DFT results

Within r2SCAN, Ta5Mn4Co (space group P4/mmm) is found to have a magnetic moment of 0.2 μB per atom.